First-principles data

## Ge(111), with one H on each top Ge atom, ordered monolayer of the alkene C6H12 (Ge-H* + R-CH=CH2 → Ge-CH2CH2R*, R = butyl), 3.61 molecules per nm², 1 per cell
rev-vdW-DF2 results
tail gauche bond count: 0 per cell
average number of bonds between adsorbate and surface, N_b: 1 per molecule
d(C_mol–Ge_surf): 2.01 Å

## Al₁ on 3% biaxially strained (tensile) monolayer WS2
HSE06//r2SCAN+rVV10 results
remark: the same calculation in r2SCAN+rVV10 missed its lab check on barriers; the program warned about an electronic state; may depend on the cell and k-mesh
activation energy for adatom hopping along the easiest direction: 0.271 eV

## initially bare amorphous HfO2, then modified (added HBr: 10.0 per nm²), recoil ejection of H3O from the surface, kick along the outward normal to the group H3O as a whole, which has no covalent bonds to the surface and whose O lies 1.36 Å below the highest atom, 1.19 nm² cell at 0 K, one trajectory after a recoil of 6.074 eV
r2SCAN molecular dynamics results
remark: a learned potential made the glass
largest substrate-atom displacement u_max at the instant the emitted H3O gets clear: 0.15 Å

## TiN(001)/monoclinic HfO2(010)/TiN(001) capacitor with excess oxygen (7.5 atoms/nm²), added Ti atom (bonded to 6 O at 1.92 to 2.05 Å; 2.9 Å into the monoclinic HfO2(010) from the electrode's outer plane) at Ti on Hf's site (2.9 Å into the monoclinic HfO2(010) from the electrode's outer plane) in a stack
r2SCAN meta-GGA results
remark: one small model of the interface
Bader charge on Ti in the ground state: 2.32 e
electron gain on the core-hole atom in bands within about 1 eV of the Fermi level: 0.93